Calculated properties

B2 PtAl (Pm-3m) | optB88-vdW | cell volume per atom 14.8 Å³/atom
ordered AuTe0.5Se0.25S0.25 (Cm) | PET-MAD-S 1.6 (machine-learned potential) | cell volume per atom 26.0 Å³/atom
Co3PtN (Pm-3m) | DFT-r2SCAN | cell volume per atom 10.9 Å³/atom
In2ZnIr (P6_3/mmc) | DFT-HSE06 | cell volume per atom 18.4 Å³/atom
ordered CuGa0.5Al0.5Se2 (I-4) | PET-OMat-S (machine-learned potential) | cell volume per atom 22.4 Å³/atom
Mn3Co4Ge (I4/mmm), +1.6% biaxial strain in the (100) plane | DFT-HSE06 (remark: doubtful) | cell volume per atom 13.4 Å³/atom
MgCuIr2 (Cmm2) | PET-OMAD-S (machine-learned potential) | cell volume per atom 14.2 Å³/atom
MgAuIn (F-43m) | DFT-r2SCAN | cell volume per atom 22.4 Å³/atom
Pb2TlCsCl6 (R3) | r2SCANh | cell volume per atom 34.8 Å³/atom
Al2AgCo2 (C2/m) | SevenNet-0 (machine-learned potential) | cell volume per atom 14.1 Å³/atom
BaPdF6 (barium hexafluoropalladate) (Fm-3m) | DFT-r2SCAN | cell volume per atom 22.3 Å³/atom
Ag2Te2Se (C2/m) | DFT-HSE06 | cell volume per atom 26.3 Å³/atom